Within r2SCAN, for the best-conducting or the mean polarisation, tetragonal Hf5 N8 Sc2 (I4/mmm, tetragonal) is found to have a lowest plasmon energy (best-conducting or mean polarization) of 1.80 eV. LiZrTe2 (P-3m1) was studied in r2SCAN+D4, for the best-conducting or the mean polarisation (remark: above a zero of ε1 at 1.08 eV that is too damped to count), where its lowest plasmon energy (best-conducting or mean polarization) equals 16.89 eV. Within r2SCAN, for the best-conducting or the mean polarisation, tetragonal Bi1 Fe2 O1 (I41/amd, tetragonal) (remark: above a zero of ε1 at 0.74 eV that is too damped to count) is found to have a lowest plasmon energy (best-conducting or mean polarization) of 13.07 eV. Within r2SCAN+rVV10, for the best-conducting or the mean polarisation, monoclinic Dy1 O4 Sr3 (C2/m, monoclinic) is found to have a lowest plasmon energy (best-conducting or mean polarization) of 2.19 eV. Within r2SCAN, for the best-conducting or the mean polarisation, orthorhombic Li1 Mg2 P1 Sb1 (Cmcm, orthorhombic) (wavelength: 1064, thickness: 10) is found to have a lowest plasmon energy (best-conducting or mean polarization) of 2.26 eV and an interband onset energy (interband ε₂ = 1, best-conducting or average polarisation) of 2.32 eV. Within r2SCAN+rVV10, for the best-conducting or the mean polarisation, Li3Mg2Cu3Ge2Si (Imm2) is found to have a lowest plasmon energy (best-conducting or mean polarization) of 1.89 eV. trigonal In1 Sb10 Te1 (P3m1, trigonal) was studied in r2SCAN+rVV10, for the best-conducting or the mean polarisation (remark: above a zero of ε1 at 0.26 eV that is too damped to count), where its lowest plasmon energy (best-conducting or mean polarization) equals 15.26 eV. orthorhombic Mo2 Na2 O12 Tl1 W2 (Pmma, orthorhombic) was studied in r2SCAN, for the best-conducting or the mean polarisation, where its lowest plasmon energy (best-conducting or mean polarization) equals 2.06 eV. rhombohedral Mg3 O8 Sc4 (R-3m, rhombohedral) (wavelength: 633, thickness: 10) was studied in r2SCAN, for the best-conducting or the mean polarisation, where its lowest plasmon energy (best-conducting or mean polarization) equals 2.00 eV. Within r2SCAN+rVV10, for the best-conducting or the mean polarisation, trigonal Ca2 Cl2 Te4 Y3 (P-3m1, trigonal) is found to have a lowest plasmon energy (best-conducting or mean polarization) of 1.85 eV. Within r2SCAN, for the best-conducting or the mean polarisation, orthorhombic Mg1 N16 Sc6 Ti8 Zn1 (P222, orthorhombic) is found to have a lowest plasmon energy (best-conducting or mean polarization) of 1.70 eV. Within r2SCAN, for the best-conducting or the mean polarisation, Na2PtIn (P63/mmc) is found to have a lowest plasmon energy (best-conducting or mean polarization) of 6.89 eV. Within r2SCAN, for the best-conducting or the mean polarisation, WSi (P-6m2) (remark: above a zero of ε1 at 1.44 eV that is too damped to count) is found to have a lowest plasmon energy (best-conducting or mean polarization) of 22.10 eV. monoclinic F4 Mg15 N1 O14 Ti2 (P2/m, monoclinic) was studied in r2SCAN, for the best-conducting or the mean polarisation, where its lowest plasmon energy (best-conducting or mean polarization) equals 1.29 eV. Within r2SCAN, for the best-conducting or the mean polarisation, monoclinic Ag1 Al5 H2 O10 Pd2 (P2/m, monoclinic) (remark: above a zero of ε1 at 0.84 eV that is too damped to count) is found to have a lowest plasmon energy (best-conducting or mean polarization) of 2.17 eV. Within r2SCAN, for the best-conducting or the mean polarisation, CaTh4P5 (I4/m) is found to have a lowest plasmon energy (best-conducting or mean polarization) of 1.48 eV.